optB88-vdW run on Al2GaInN4 [C2/m, monoclinic], neutral Ga antisite on the In site, vs. pure elements, 32 atoms/cell (remark: doubtful: it includes the strain energy of another functional's geometry) finished: energy of formation = -1.34 eV
r2SCAN run on (1 1 0) ZnZr5 surface [P4/mmm, tetragonal], 6.7 Å thick finished: nearest-neighbor distance averaged over all atoms = 2.937 Å, slab thickness d between the centres of the outermost atoms = 4.853 Å, minimum distance between any two atoms = 2.788 Å